First-principles data

Q: What does DFT-PBEsol give for KHf$_{2}$Ti$_{2}$N$_{5}$ in C2/m?
A: The magnetic moment per atom is 0.00 μ_B/atom.

Task: estimate the DFT-r2SCAN result for Sc$_{3}$AlC$_{3}$ in Pnma.
Answer: magnetic moment per atom 0.00 μ_B/atom

Task: estimate the DFT-r2SCAN result for Li$_{8}$Mn$_{13}$O$_{32}$ in R32 (remark: the magnetic order is undecided).
Answer: magnetic moment per atom 0.66 μ_B/atom

Task: estimate the r2SCAN+U+rVV10 result for FeO (iron(II) oxide) in P-1.
Answer: magnetic moment per atom 0.00 μ_B/atom

Task: estimate the DFT-r2SCAN result for Y$_{4}$AgHg$_{3}$ in Im-3m.
Answer: magnetic moment per atom 0.00 μ_B/atom

Task: estimate the DFT-r2SCAN result for La$_{5}$Th$_{3}$Ge$_{6}$ in P1.
Answer: magnetic moment per atom 0.00 μ_B/atom

Q: What does DFT-r2SCAN give for Ti2TaZnC2 in P63/mmc?
A: The magnetic moment per atom is 0.00 μ_B/atom.

Task: estimate the DFT-HSE06 result for Mg3BN3 in P63/mmc.
Answer: magnetic moment per atom 0.00 μ_B/atom

Q: What does DFT-r2SCAN give for orthorhombic Pd2HoGe in Pnma, orthorhombic (remark: 4f moments left out)?
A: The magnetic moment per atom is 0.00 μ_B/atom.

Q: What does DFT-HSE06 give for Ag$_{2}$GeS$_{2}$ in C2/m?
A: The magnetic moment per atom is 0.00 μ_B/atom.

Task: estimate the r2SCAN+rVV10 result for TiV$_{2}$MoO$_{10}$ in P2$_{1}$.
Answer: magnetic moment per atom 0.00 μ_B/atom

Q: What does r2SCAN+rVV10 give for CuNi$_{3}$Te$_{4}$ in C2/m?
A: The magnetic moment per atom is 0.00 μ_B/atom.

Task: estimate the HSE06+D3 result for HfCuSb$_{2}$ in I-42d.
Answer: magnetic moment per atom 0.00 μ_B/atom

Q: What does r2SCAN+U give for Mg$_{2}$FeTa$_{2}$O$_{8}$ in C2/c (remark: the magnetic order is undecided)?
A: The magnetic moment per atom is 0.31 μ_B/atom.

Q: What does DFT-r2SCAN give for YPt$_{3}$Cu$_{6}$Au$_{3}$ in Imm2?
A: The magnetic moment per atom is 0.00 μ_B/atom.

Q: What does r2SCAN+rVV10 give for ScGeAsO$_{6}$ in P312?
A: The magnetic moment per atom is 0.00 μ_B/atom.

Q: What does DFT-r2SCAN give for MnFe3 in P4/mmm?
A: The magnetic moment per atom is 0.00 μ_B/atom.

Q: What does DFT-r2SCAN give for CaN$_{4}$ in Cmmm?
A: The magnetic moment per atom is 0.00 μ_B/atom.

Q: What does DFT-r2SCAN give for PbCd$_{2}$O$_{4}$ in Pbam?
A: The magnetic moment per atom is 0.00 μ_B/atom.

Q: What does r2SCANh give for MgUHf$_{22}$O$_{24}$N$_{16}$ in P1?
A: The magnetic moment per atom is 0.00 μ_B/atom.

Q: What does DFT-r2SCAN give for W$_{3}$OsC$_{2}$ in P-6m2?
A: The magnetic moment per atom is 0.00 μ_B/atom.

Task: estimate the r2SCAN+rVV10 result for Cs$_{2}$ZrSnTe$_{4}$ in P2/c.
Answer: magnetic moment per atom 0.00 μ_B/atom

Task: estimate the DFT-PBEsol result for LaWCoNiSi2 in P3m1.
Answer: magnetic moment per atom 0.00 μ_B/atom

Q: What does DFT-r2SCAN give for GdGa$_{15}$As$_{16}$ in I-43m (remark: the magnetic order is undecided)?
A: The magnetic moment per atom is 0.22 μ_B/atom.